Calculations on a regular Zn-O bond near the interface of amorphous HfO2 on amorphous InGaZn4O7 (0.2 Å into the amorphous HfO2 from interface 1, total charge 0, reaction: among the atoms of Zn-O + H2O, a step that breaks O-Hf and O-H and forms Ga-O, Zn-O, Zn-O, O-Hf and O-H) with RPBE (remark: one path at one site in one model; the products have a lower arrangement; not checked against measurements) yield an energy of the final state relative to the neutral site alone and H2O in the gas of 1.20 eV.

With PBE0-D3(BJ)//ωB97X-D3(BJ), we obtain for the loss of Cl⁻ from AsCl2 on gas-phase electron attachment to leave neutral AsCl (remark: not checked against measurements) a thermochemical threshold energy at 0 K of -0.31 eV.

With r²SCAN-D4/SMD//B3LYP-D4, we obtain for Sn–O bond cleavage in Sn(OH)3-OSn(OH)3 (a cluster model of SnO2) by F⁻ in aqueous solution (no further explicit waters, etchant at 1 mol/L, a path on which the metal first binds the new group) (remark: this method missed its lab check; the metal has fewer neighbors than in many solids, so may react far more easily than its film; the metal may hold too few waters; with so few waters the separated reactants lie too high, so the etchant seems too reactive; ωB97M-V's barriers on metals are below measured ones; forms with a further bridge, which can be much lower, were left out) a Gibbs energy barrier at 25 °C (largest rise from the reactants or any minimum reached first) of 104.6 kJ/mol and a log10 of the Eyring rate per bond in s⁻¹ (25 °C, 1 mol/L of etchant) of -5.5.

With r²SCAN+rVV10, we obtain for monoclinic (P21/c) HfO2 (clamped to the polar phase's (111) plane at -1% biaxial strain, in its own lowest orientation) (remark: the monoclinic phase is strongly distorted) a volume per cation site of 34.54 Å³ and a mean in-plane stress (positive if tensile) of -0.3 GPa.

Calculations on gaseous InH3(OMe2) (name: (dimethyl ether)trihydridoindium) with r²SCAN-D4//ωB97X-D3(BJ) (remark: not checked against measurements; DFT may falsely share the charge between the ion's pieces) yield an adiabatic ionization energy (the cation is rearranged) of 8.37 eV.

With optB88-vdW//r²SCAN+rVV10, we obtain for the reaction HfCl4 → HfCl3* + Cl* at a full inhibitor layer of (dimethylamino)trimethylsilane (bound by SiMe3(NMe2) → SiC5H14N* + ½ H2; 2.0 per nm²) on bare (110) face of molybdenum (slab cell with a surface area of 1.54 nm²) (remark: not checked against measurements; other bonds change too; the inhibitors move aside, over an unknown barrier; the top may be a constrained point on the way into the layer) a transition-state energy (relative to the separated reactants) of -0.29 eV and a shift of the transition-state energy by the inhibitor (inhibited less uninhibited surface, each at its best site) of 2.47 eV.

Calculations on the reaction CH3CH* → CH3* + CH* on Co/Si-terminated CoSi(100) with r²SCAN+rVV10//rev-vdW-DF2 (remark: the same calculation in rev-vdW-DF2 missed its lab check; the slab's lower magnetic state isn't used) yield an activation barrier from the adsorbed reactant of 1.24 eV.

With r²SCAN molecular dynamics, we obtain for one impact of a neutral 25 eV Ar atom on uncovered Cu(111) substrate (incident along the normal, aimed at a point 0.1 Å from the middle of the widest gap between the top atoms, on a line that passes 1.36 Å from Cu at the top and 1.47 Å from Cu at the top, slab at 0 K) (remark: one trajectory, not a mean) a greatest depth of the Ar (below the host's highest atom, negative above it) of -0.15 Å, a closest approach of the projectile to any Cu atom of 1.63 Å and a greatest recoil energy of any of the slab's Cu atoms of 5.26 eV.

Calculations on As on the O site in wurtzite zinc oxide with G0W0@r²SCAN + r²SCAN relaxation energies (remark: the host's gap may be too narrow; not converged with the cell's size; not checked against measurements) yield a transition level above valence band (0/-1) of 2.31 eV. When ZnO (P63mc) is measured, the defect level above the valence band is 0.18 eV (for As, acceptor, activation energy).

With transition-state theory on r²SCAN+rVV10, we obtain for the reaction N-H* + MoCl5 → N-MoCl4* + HCl at a full inhibitor layer of dichlorodimethylsilane (bound by SiMe2Cl2 + H* → SiC2H6Cl* + HCl; 2.6 per nm²), less one molecule per cell, on amorphous Si3N4 with surface densities of 4.3 NH2 and 4.3 NH per nm² (1.16 nm² periodic slab, gas held at 10 Pa) (remark: not checked against measurements; its edge-sharing tetrahedra may be unusually reactive; one patch of a glass that a learned potential made; the slab has a lower form; with estimated vibrations) a log10 of the net rate per site in s⁻¹, ignoring competing reactions (250 °C) of -1.2, a log10 of the net rate per site in s⁻¹, ignoring competing reactions (400 °C) of -1.4 and a log10 of the net rate per site in s⁻¹, ignoring competing reactions (550 °C) of -1.5.

Calculations on a shorted capacitor of polar (Pca21) Hf0.5Zr0.5O2 (001) between W(110) electrodes (8 cation planes thick, ordered alloy, bcc W strained to fit the film, abrupt single-domain model, polarization counted from cubic fluorite, with Al in place of all the outermost cations and 1/2 O removed for each outermost cation at its top interface, polarized away from the top interface) with r²SCAN+rVV10 (remark: the same calculation in HSE06 missed its lab check) yield an electron barrier (interface that the polarization points away from) of 2.42 eV, an electron barrier (interface that the polarization points toward) of 2.00 eV, a hole barrier (interface that the polarization points away from) of 2.22 eV and a hole barrier (interface that the polarization points toward) of 2.64 eV.

With harmonic transition-state theory on r²SCAN+rVV10//rev-vdW-DF2, we obtain for the reaction TiCpCl3* → TiCl3* + (Cp)* on Si-terminated C54-TiSi2(111) (remark: the same calculation in rev-vdW-DF2 missed its lab check on barriers; the surface itself rearranges; DFT didn't follow the whole path) a log10 of the backward rate constant in s⁻¹ (300 °C, per site at unit coverages) of 5.0.

Calculations on the elementary step CCHCO* + * → CHC* + CO* on Ir(111) with rev-vdW-DF2 (remark: this method missed its lab check) yield an activation barrier from the adsorbed reactant of 0.69 eV.

Calculations on an O atom (bonded to 3 In and 1 Ga; 3.04 Å from the defect) at interstitial H (charge -1; as a hydroxyl; nearest metals Zn at 2.4 Å, In at 2.6 Å, In at 2.7 Å, In at 2.7 Å and In at 2.8 Å) in amorphous oxide with a metal composition of In:Ga:Zn = 5:1:3 with r²SCAN (remark: such values missed their lab check; a learned potential made the glass; it may ionize in a larger cell; metals trap two of the electrons, and in HSE06 such forms are almost never as stable as charge +1; the sign means little, as η is near 1) yield a quadrupole coupling C_Q of ¹⁷O of -1.62 MHz and a field-gradient asymmetry η of 0.94.

With ωB97M-V without VV10//ωB97X-D3(BJ), we obtain for gaseous TiH3Cl (name: chlorotrihydridotitanium) a dipole moment of 0.65 D.

With HSE06, we obtain for an N dangling bond (backed by three Ga) with added H near the interface of SiO2 on the polar faces of GaN (1.0 Å into the GaN from its (000-1) nitrogen-face interface with SiO2 (interface 2)) (remark: one site in one model; a lower structure may be missing; not checked against measurements) a passivation reaction energy (negative if exothermic) exchanging atoms with H2 molecules (Fermi level at mid-gap of GaN) of -2.65 eV.

With rev-vdW-DF2//r²SCAN+rVV10, we obtain for the reaction C2H3O2* + H* → AcOH at a full inhibitor layer of acetic acid (bound by AcOH + OH* → C2H3O2* + H2O; 3.4 per nm²) on amorphous WO3 with 4.1 OH per nm² (a model of tungsten's native oxide) (1.46 nm² cell) (remark: r2SCAN+rVV10 missed its lab check on layers' densities and losses; one patch of a glass that a learned potential made) a reaction energy (to the adsorbed products) of 0.63 eV, a reaction energy (to the separated products) of 1.29 eV and a desorption energy of the gaseous product of 0.66 eV.

Calculations on the gas-phase reaction YCp3(PMe3) → YCp3 + PMe3 with a collision-limit estimate on ωB97M-V//PBE0-D3(BJ) (remark: not checked against measurements) yield a log10 of an upper bound on the high-pressure rate constant in s⁻¹ (200 °C) of 9.0, a log10 of an upper bound on the high-pressure rate constant in s⁻¹ (300 °C) of 10.7 and a log10 of an upper bound on the high-pressure rate constant in s⁻¹ (400 °C) of 11.8.

Calculations on nitrogen-doped polar orthorhombic ZrO2 (space group Pca2_1), N on 3.12% of anion sites, compensating V_O on 1.56% of O sites (epitaxial (111) film, in-plane biaxial strain of 0%, Zr32O61N2 supercell) with r²SCAN+rVV10 yield a volume per cation site of 34.04 Å³, a mean polar displacement of the anions from their fluorite sites of 0.273 Å and a mean in-plane stress (positive if tensile) of 0.2 GPa.

Calculations on a missing Zr atom complexed with H in an interstitial position in baddeleyite (zirconia) (charge -3, C1 symmetry, local vibrational mode: the 2nd highest of 2, a bend or wag of H across its bond to O) with HSE06 at r²SCAN's lattice (remark: the structure may be metastable in r2SCAN) yield a harmonic wavenumber of 978 cm-1.

Calculations on H interstitial defect in a low-density amorphous InGaZnO4 network (5.53 g cm⁻³) (mean over samples) with DD-PBE0 + transition-state theory with r²SCAN prefactors (remark: a learned potential made the glass; the activation energy is too high, to judge by measurements) yield an activation energy of the defect's diffusivity (charge +1, 100 to 400 °C) of 1.31 eV.

Calculations on the reaction Ru(EtCp)* + H2 → RuH(EtCp)* + H* (with that H on an atom that held the fragment) on methylated amorphous SiO2 (a model of SiOCH), with 2.8 Si-CH3 and 1.4 OH per nm², carrying the product of O-H* + Ru(EtCp)(dmpd) → O-Ru(EtCp)* + Hdmpd (1.45 nm² cell) with ωB97M-V//r²SCAN+rVV10 (remark: not checked against measurements; one patch of a glass that a learned potential made; the precursor's own reaction is doubtful; the slab may have a lower form) yield an activation barrier (from the adsorbed state) of 0.99 eV, a transition-state energy (relative to the separated reactants) of 0.52 eV and a reaction energy (from the separated reactants to the adsorbed products) of 0.32 eV.

Calculations on the gas-phase dissociation MoCl3(OMe)⁻ → MoCl2(OMe)⁻ + Cl with ωB97M-V//ωB97X-D3(BJ) (remark: not checked against measurements) yield a dissociation energy at 0 K of 4.08 eV.

Calculations on an In atom (bonded to 5 O; 3.97 Å from the defect) at an O vacancy holding one H (charge +1; as H on metal; the missing O was bonded to 3 In; nearest metals In at 2.1 Å, In at 2.3 Å, In at 3.1 Å, In at 3.7 Å and In at 3.9 Å) in amorphous In2O3 with r²SCAN (remark: such values missed their lab check, which had only other elements; a learned potential made the glass; includes a lasting rearrangement of the glass) yield a quadrupole coupling C_Q of ¹¹⁵In of 286 MHz and a field-gradient asymmetry η of 0.87.